Calculated properties

Within PBEsol ΔSCF on HSE06 geometries, a Ga atom (bonded to 3 O at 1.78 to 1.89 Å and 1 N at 1.96 Å; bonded to the added N; 4.2 Å into the amorphous InGaZnO4 from the interface) at an O vacancy with added N (charge +4; spin moment 1 μB; 3.4 Å into the amorphous InGaZnO4 from the interface) in a stack of a-Al2O3 on a-InGaZnO4 (remark: atoms' shifts narrowly missed their lab check; one small model of the interface; the mean of any spin-split line; includes a wider rearrangement of the stack; an unsure alignment; atoms move off their sites; the defect has rebonded away from its first site) is found to have a core-level Ga 2p binding-energy shift (relative to the mean line inside the amorphous InGaZnO4 without the defect) of 0.68 eV.
Within LAK on r2SCAN geometries, an H atom (neighbours Zn at 1.71 Å (which has 3 O), Zn at 1.80 Å (2 O), Zn at 1.86 Å (3 O); nearest O at 2.71 and 2.73 Å) at an O vacancy holding two H (charge 0; as two H on metals; the missing O was bonded to 4 Zn; nearest metals Zn at 1.7 Å, Zn at 2.0 Å, Zn at 2.1 Å, Zn at 2.6 Å and In at 3.1 Å) in amorphous InZnO_x (In/Zn = 1/5) (remark: such values missed their lab check, which had only other elements; a learned potential made the glass) is found to have a quadrupole coupling C_Q of ²H of -0.042 MHz and a field-gradient asymmetry η of 0.70.